Computed values

wurtzite AlN (P6_3mc, No. 186), (Ge(Al)–Hf(Al)) defect complex, charge -1, spin 1/2, about Cs symmetry, nucleus: N with 3 Al at 1.88 to 1.90 Å and 1 Ge at 2.00 Å, 4.11 Å from the atom with the most spin, mean of 2 alike | DD-PBE0 on HSE06 geometries | isotropic hyperfine parameter A_iso of ¹⁴N: 15.7 MHz | nitrogen-14 anisotropic hyperfine parameter (A∥ − a)/2: 1.44 MHz | ¹⁴N NQCC: 1.43 MHz | local spin population from Voronoi analysis: 0.030 electrons
h-BN (P6_3/mmc, No. 194), (Mg(B)–Vac(N)) defect complex, at the measured lattice, charge -1, spin 1/2, about Cs symmetry, nucleus: N with 3 B at 1.43 to 1.46 Å, 1.46 Å from the atom with the most spin, mean of 2 alike | PBEsol on HSE06 geometries | isotropic hyperfine parameter A_iso of ¹⁴N: -2.25 MHz | nitrogen-14 anisotropic hyperfine parameter (A∥ − a)/2: 0.47 MHz | ¹⁴N NQCC: -0.52 MHz | local spin population from Voronoi analysis: 0.012 electrons
β-Si3N4 (P6_3/m, No. 176), Ag(Si) center, charge -2, spin 1/2, about Cs symmetry, nucleus: N with 2 Si at 1.66 to 1.67 Å and 1 Ag at 2.04 Å, 2.04 Å from the atom with the most spin | PBEsol on HSE06 geometries | isotropic hyperfine parameter A_iso of ¹⁴N: 34.4 MHz | nitrogen-14 anisotropic hyperfine parameter (A∥ − a)/2: 13.3 MHz | ¹⁴N NQCC: -2.75 MHz | local spin population from Voronoi analysis: 0.269 electrons